Calculated properties

At the optB88-vdW//r2SCAN+rVV10 level, the reaction N-H* + Ru(tmm)(CO)3 → N-Ru(CO)3(tmm·H)* (Ru(tmm)(CO)3 = tricarbonyl(trimethylenemethane)ruthenium) on amorphous Si2N2O surface terminated with 1.7 NH2, 3.4 OH and 3.4 NH groups per nm² (surface cell area 1.18 nm²) (remark: r2SCAN+rVV10 missed its lab check on barriers; a lower path may exist; its edge-sharing tetrahedra may be unusually reactive; one patch of a glass that a learned potential made; the slab has a lower form) shows a reaction barrier from the adsorbed state of 1.50 eV and a ΔE_TS (vs. separated reactants) of 0.64 eV.
According to optB88-vdW//rev-vdW-DF2, the reaction MoO2I* → MoOI* + O* on Mo(110) precovered with 6.2 O per nm² (1.12 nm² cell) (remark: the same calculation in rev-vdW-DF2 missed its lab check on clean surfaces' barriers; the layer rearranges into a higher form than its reference, and a lower one may exist) has an activation energy (E_a) relative to the adsorbed reactant state of 0.33 eV and a reverse barrier referenced to the products adsorbed separately of 0.98 eV.
At the transition-state theory on r2SCAN+rVV10 level, the reaction HfCp(NMe2)3 → Hf(C5H5)(NMe2)2* + NMe2* (HfCp(NMe2)3 = (cyclopentadienyl)tris(dimethylamido)hafnium) at a full inhibitor layer of CF3COOH (bound by CF3COOH → C2O2F3* + ½ H2; 6.1 per nm²), less one molecule per cell, on clean Cu(111) (at a gas pressure of 10 Pa, in a 1.48 nm² simulation cell) (remark: not checked against measurements; a surface atom is drawn up, over an unknown barrier; from a constrained structure, not a true saddle; the adsorbed precursor is ionized, so this holds only at about one per cell; the inhibitors move aside, over an unknown barrier; with estimated vibrations) shows a log10 A (s⁻¹), reaction from the adsorbed state, 250 °C of 9.8 and a log10 of the rate constant from the adsorbed state in s⁻¹ at 250 °C of -4.6.
According to DD-RSH-CAM, vanadium (V, which isn't a vacancy) on Si's site in GeSi3 (space group P-4m2) (an ordered alloy, on the 2g site with 2 Si + 2 Ge neighbours at a mean 2.38 Å) has a shortest V–Si separation, defect charge 0 of 2.48 angstrom, an off-center displacement of V (charge state 0) of 0.09 angstrom, a shortest V–Si separation, defect charge -1 of 2.47 angstrom and an off-center displacement of V (charge state -1) of 0.02 angstrom.
At the HSE level, an interstitial H2 molecule in amorphous In-Ga-Zn oxide (In:Ga:Zn = 3:2:1) (mean over sites beside voids) (remark: a learned potential made the glass; not checked against measurements) shows a lowest elementary-step barrier from H2 to a metal-bound hydrogen atom and a hydroxyl group in the 0 charge state of 0.55 eV and a barrier height of the easiest single hop of H2 to a new site, charge state 0 of 1.06 eV.
According to PBEsol on r2SCAN+rVV10 geometries, a substrate-free ZrO2 film 6 cation layers thick, cut parallel to the (101) plane of the tetragonal P42/nmc crystal (indexing cell: 3.6 × 3.6 × 5.2 Å, surfaces: bare, defects per 45 Å² cell: 2 Y_Zr and 1 V_O, dopant position: second cation layer) (remark: not checked against measurements) has a dissolution energy of bixbyite Y2O3 with displaced host cations forming monoclinic ZrO2 of -0.573 eV per Y and a ΔE_vac(doped) − ΔE_vac(undoped) with ΔE_vac taken as dopant-side face minus far face of -0.95 eV.
At the HSE level, Ir replacing In in bixbyite In2O3 (space group Ia-3) (ground-state structure at each charge state q) (remark: not checked against measurements) shows a (2+/+) double donor level above the valence band of 1.14 eV, a linear pressure coefficient of ε(+2/+1) − E_VBM of -15 meV/GPa and a pressure derivative of the (+2/+1) level depth below the conduction-band minimum of 52 meV/GPa.
According to r2SCAN+rVV10//rev-vdW-DF2, the splitting of SiCl2SiCl3* into SiCl3* and SiCl2* on the NiSi2(111) surface with silicon as the outermost layer (remark: the same calculation in rev-vdW-DF2 missed its lab check; further bonds break past the saddle) has an activation energy (E_a) relative to the adsorbed reactant state of 0.72 eV.
At the rev-vdW-DF2 level, an ordered monolayer of the sulfonic acid C18H38O3S (R-SO3H → RSO3* + ½ H2, R = octadecyl) on clean Ru(0001) (packing density 3.17 molecules/nm², 1 per supercell) (remark: this kind of calculation missed its lab check) shows a molecular layer thickness, taken as the vertical distance from the uncoated surface's top atom to the layer's top atom, H not counted of 15.9 angstrom.
At the rev-vdW-DF2 level, the formation of MoCl* and HCl* from MoCl2* and H* on Si-terminated MoSi2(10-11) (hexagonal phase) (remark: the saddle is only one stage's, and another may be higher; the path may not begin at the reactant's pose; DFT didn't follow the whole path) shows a d(Mo–Cl) at the transition state for the bond being cleaved of 2.67 angstrom, a TS Cl···H distance (bond formation) of 1.51 angstrom, an abs(ν_imag) at the TS, rigid slab of 472 cm^-1, a net charge on the adsorbate at the saddle point (Bader partitioning) of -0.19 e and an E_ZPE(TS) − E_ZPE(IS) of -0.09 eV.
At the r2SCAN+rVV10 level, a gain peak (mostly the rock of CH3 bonded to C; the higher in wavenumber of 2 such) in the infrared difference spectrum (after less before, reacting groups only, field normal to the surface, 20 cm-1 line width) of the step Hf(NEtMe)4 → Hf(NEtMe)3* + NEtMe* on β-Si3N4(0001) with no adsorbed species (1.5 nm² surface cell) (remark: such values missed their lab check in r2SCAN+rVV10; the product may have lower forms) shows a ν̃_harm of 1219 cm^-1.
At the PBEsol ΔSCF on r2SCAN+rVV10 geometries level, a C atom (in C4F4; bonded to F and 2 C) of reacted hexafluorobutadiene (split into 2 × F (on Al) and C4F4 (on Al and Ni)) on pristine NiAl (110) facet (adsorption density 1.08 nm⁻²) (remark: not checked against measurements; other products may be lower) shows a core-level C 1s binding-energy shift (relative to C bonded to 2 C and F in gaseous C4F6, after adding the adsorbate-free surface's work function) of -3.16 eV.
At the HSE06 ΔSCF on r2SCAN geometries level, an O atom (neighbours Ga at 1.87 Å (which has 4 O), Zn at 1.92 Å (4 O), Zn at 2.05 Å (4 O), In at 2.27 Å (6 O); 3.22 Å from the defect) at interstitial H (charge -1; as H on metal; nearest metals Ga at 1.5 Å, In at 2.3 Å, Zn at 2.5 Å, Zn at 2.5 Å and Zn at 3.1 Å) in amorphous oxide with a metal composition of In:Ga:Zn = 1:1:4 (remark: not checked against measurements; a learned potential made the glass; usually not the lowest form at this charge; includes a lasting rearrangement of the glass; without the cell's charged background, about 0.2 eV higher per unit of positive charge) shows an oxygen 1s core-level binding energy minus its mean value in the film without defects of 0.45 eV.
At the r2SCAN+rVV10 level, the band of the rock of NH2 bonded to Hf and N (mixed with the twist of NH2 bonded to Hf and N; one mode per cell) at the reacting site after the step O-HfCl3* + N2H4 → O-HfCl2(NHNH2)* + HCl (earlier: HfCl4 binds at O-H and loses Cl as HCl) on α-cristobalite SiO2(101) slab bearing 4.9 single silanols (≡Si-OH) per square nanometer of surface (1.6 nm² surface cell) (remark: the product may have lower forms) shows a share of the assigned vibration in the band of 58 %.
At the r²SCAN level, wurtzite GaN with Ca on 16.7% of the cation sites and Si on 16.7% of the cation sites (stress-free, one quasi-random Ga32Ca8Si8N48 cell, single domain) (remark: the same calculation in r2SCAN+rVV10 missed its lab check) shows a piezoelectric charge constant d31 of -1.9 pm/V and a piezoelectric charge constant d15 of -3.7 pm/V.
According to RPBE on rescaled r2SCAN geometries, one Ar atom captured by the Ru monovacancy in cubic intermetallic RuAl (space group Pm-3m) (Ar coordination: 8 Al + 6 Ru) (remark: not checked against measurements; the small cell strains the interstitial, raising its energy) has an interstitial Ar–vacancy binding energy without zero-point correction (positive = attractive) of 5.73 eV and an energy released when the vacancy captures an interstitial Ar atom (positive if exothermic, with r²SCAN zero-point correction) of 5.75 eV.